DFT results

At the HSE06-D3(BJ)//r²SCAN+rVV10 level, the etch step (*Ge)GeHF2 + HF(g) + H2O(g) → *GeH + GeHF3(g) + H2O(g) (HF breaking the last Ge-Ge back bond, with H2O as the proton's relay) on Ge(111), with one H on each top Ge atom (1.25 nm² cell) (remark: its k-points omit Γ, so the gap may be too wide) shows an E_LUMO of the reacted slab (E_vac = 0, any gas product removed) of -3.05 eV.

At the HSE06-D3(BJ)//r²SCAN+rVV10 level, the reaction O-Sn(tBu)(NMe2)2* + H2O → O-Sn(tBu)(NMe2)(OH)* + HNMe2 (co-reactant's ligand exchange; following O-H* + Sn(tBu)(NMe2)3 → O-Sn(tBu)(NMe2)2* + HNMe2; the grafted Sn is bonded to one O of the surface) on OH-terminated α-cristobalite SiO2(101) with 4.9 OH nm⁻² as single silanols (lateral cell size 1.63 nm²) shows a post-reaction slab LUMO (vs. vacuum, any volatile product removed) of -1.68 eV.